Calculated properties

| formula | space group | system | theory | remark | result |
|---|---|---|---|---|---|
| spinel Sc2FeS4 | - | (110) surface plane, terminated by a half layer of ScS2 over FeScS2 | r2SCAN | - | work function φ 4.90 eV |
| Ca2Pt3O8 (calcium platinum oxide) | #166 | Pt_Ca defect, chemical potential limit: equilibrium with host decomposition phases | r²SCAN with HSE06 band edges | further charges may be stable | E_form (EF at midgap) 1.91 eV |